First-principles data

| Formula | Case | Theory | Calculated smallest direct gap [eV] |
|---|---|---|---|
| Y₂PtAs₂ | thin film exposing the (112̄0) face, about 8 Å thick (on the ordered crystal's own axes) | HSE | 0.414 |